DFT results

| formula | space group | case | functional | remark | result | experiment |
|---|---|---|---|---|---|---|
| In3PAsSb | P-4m2 | - | DFT (r2SCAN) | - | cell parameter a 4.379 Å; c lattice constant 18.54 Å | - |
| ordered W0.75Mo0.25S1.5Se0.5 | P-6m2 | neutral Se vacancy defect, simulation box of 36 atoms | hybrid DFT (HSE06) | - | calculated width of the largest electronic gap close to EF 0.679 eV; calculated E_gap (HOMO-LUMO) 0.679 eV | - |
| scandium tin selenide Sc6SnSe5 | C2/m | neutral Sn antisite on the Se site (site 1 of 3), 36-atom simulation cell, with respect to the elemental phases | r²SCAN+D3(BJ) | doubtful: it includes the strain energy of another functional's geometry | formation energy 2.16 eV | - |
| HfAsP | P4/nmm | Sc-for-Hf substitution, sublattice concentration 1/8 | DFT-PBEsol | doubtful | energy of substitution -0.08 eV | - |
| HgAg2SiS3Te | Cm | - | vdW-DF3-opt1 | doubtful: it includes the strain energy of another functional's geometry | formation energy per atom -0.29 eV/atom | - |
| MgZnS2 | Pnma | (001) surface, 13.7 Å film | HISS | - | calculated minimum direct band gap 3.828 eV | - |
| intermetallic VRuGa | I4mm | - | PET-OMat-S (machine-learned potential) | without LO-TO splitting | maximum zone-center phonon frequency (no LO-TO splitting) 330 cm-1 | - |
| manganese monotelluride (MnTe) | I-4m2 | Sb-for-Te substitution, sublattice concentration 1/16 | hybrid DFT (HSE06) | doubtful | net spin magnetization integrated over the cell 1 μ_B | - |
| USb2O6 | C2/m | sheet, 1 layer | HSE06+D3(BJ) | - | electron affinity (EA) 3.20 eV | - |
| AgHg2I5 | P1 | neutral I interstitial, 32-atom cell, from the pure elements | hybrid DFT (HSE06) | doubtful: it includes the strain energy of another functional's geometry | formation energy 0.86 eV | - |
| paolovite (SnPd2) | - | Ti-for-Sn substitution, sublattice concentration 1/8 | PET-MAD-S 1.6 (machine-learned potential) | - | energy of substitution -0.45 eV | - |
| BaCaTe4 | P4/nbm | (100) surface, 6.9 Å film | hybrid DFT (HSE06) | - | average nearest-neighbor distance 2.962 Å; distance between the top and bottom atomic planes of the slab 5.739 Å; shortest nearest-neighbor distance 2.777 Å | - |
| zirconium niobium antimonide ZrNbSb | I4/mmm | (001) facet, slab thickness = 7.4 Å | DFT-PBEsol | - | calculated bandgap 0.00 eV | - |
| intermetallic SrY2Ni4Ga2 | C2/m | (110) facet, slab thickness = 7.6 Å | DFT (r2SCAN) | - | surface energy per unit area 1.44 J/m2 | - |
| intermetallic Fe4Co2PtNi | P4/mmm | Pd-for-Pt substitution, sublattice concentration 1/4 | OFR2 | - | density of states N(E) averaged over approximately EF ± 0.4 eV 0.952 states/eV per atom; degree of spin polarisation around EF -50.18 %; net spin magnetization integrated over the cell 59.33 μ_B; maximum site-projected spin moment 2.710 μ_B | - |
| intermetallic Zr3Co2PdAl3 | P-62m | - | MACE-MPA-0 (machine-learned potential) | - | cell volume per atom 16.4 Å³/atom | - |
| intermetallic Mg2Au4CuSn | R-3m | - | hybrid DFT (HSE06) | - | calculated bandgap 0.00 eV | - |
| Sr2TiNbB8 | Immm | - | DFT (r2SCAN) | - | average distance d_avg from Ti to the 12 nearest atoms 2.416 Å | - |
| vanadium nickel silicide VNi6Si | P4/mmm | - | DFT-PBEsol | - | density of states N(E) averaged over approximately EF ± 0.4 eV 0.838 states/eV per atom | - |
| intermetallic Sr2Cu2Zn | C2/m | - | BEEF-vdW | - | density of states N(E) averaged over approximately EF ± 0.4 eV 0.535 states/eV per atom | - |
| yttrium tetraboride (YB4) | P4/mbm | O-for-B substitution (site 1 of 3), sublattice concentration 1/32 | hybrid DFT (HSE06) | - | density of states N(E) averaged over approximately EF ± 0.4 eV 0.118 states/eV per atom | - |
| intermetallic MgCo5Ga4 | P4/mmm | - | MACE-MPA-0 (machine-learned potential) | without LO-TO splitting | maximum zone-center phonon frequency (no LO-TO splitting) 297 cm-1 | - |
| barium calcium antimonide BaCaSb | P4/nmm | neutral Ba antisite on the Ca site, 24-atom simulation cell, with respect to the elemental phases | DFT-PBEsol | - | formation energy 0.45 eV | - |
| ordered ScSbSe1.5Te1.5 | Cm | nanosheet, layer number N = 1 | HSEsol+SOC | - | calculated bandgap 0.81 eV | - |
| intermetallic Cr4Al | I4/m | (110) facet, slab thickness = 4.5 Å | PBEsol+SOC | doubtful | density of states N(E) averaged over approximately EF ± 0.2 eV 0.854 states/eV per atom; maximum site-projected spin moment 1.287 μ_B; largest single-atom μ_orb (magnitude) 0.009 μ_B | - |
| ordered CdSe0.5S0.5 | Cmmm | - | DFT-PBEsol | doubtful | Poisson's ratio (Voigt–Reuss–Hill average) 0.423 | - |
| intermetallic TaNi2Al3 | P4/mmm | - | DFT (r2SCAN) | - | density of states N(E) averaged over approximately EF ± 0.2 eV 0.378 states/eV per atom | - |
| lanthanum cobalt carbide LaCoC | P4_2/mmc | neutral H at an interstitial site, 24-atom simulation cell, with respect to the elemental phases | optB86b-vdW | doubtful: it includes the strain energy of another functional's geometry | formation energy -0.54 eV | - |
| CsGeTaS5 | P-1 | (100) facet, slab thickness = 13.2 Å | HSE12 | - | calculated bandgap 2.51 eV | bulk CsGeTaS5 (triclinic): band gap = 1.99 eV |
| Ta4Os3Ru | C2 | - | PET-MAD-S 1.6 (machine-learned potential) | - | G_VRH 91.94 GPa; Hill-averaged Young's modulus 239.8 GPa; frequency of the highest optical mode at Γ in the computed cell 191.8 cm-1; TaRu–TaOs mixing energy (Imma endmembers as reference) -6.690 meV atom⁻¹; Poisson's ratio (Voigt–Reuss–Hill average) 0.304; vL (polycrystal) 4.244 km s⁻¹ | - |
| intermetallic Ti6IrCu | Pm-3 | - | DFT (r2SCAN) | - | cell volume per atom 15.6 Å³/atom | - |
| MgCa2PAs | Cmc2_1 | - | PET-MAD-S 1.6+D3(BJ) (machine-learned potential) | - | softest optical mode frequency at q = 0 (negative if unstable) 101.4 cm-1 | - |